Simulation summary

formula, space group, functional, plasma frequency [eV], rms Fermi velocity [×10⁵ m/s], resistivity times mean free path [×10⁻¹⁶ Ω m²], lowest plasma frequency [eV], highest plasma frequency [eV], resistivity times mean free path along best axis [×10⁻¹⁶ Ω m²]
Rh3HoB2, #191, r2SCAN, 4.79, 5.65, 12.9, 2.92, 7.19, 6.16
Mg3Rh2Ag3, P-62m, r2SCAN, 5.12, 7.24, 14.7, 4.62, 5.36, 13.7
Rh2MgSb, #139, r2SCAN, 5.46, 7.28, 13.3, 3.88, 7.69, 7.01
RhRu5V2, #139, r2SCAN, 6.89, 4.83, 5.79, 6.88, 6.92, 5.76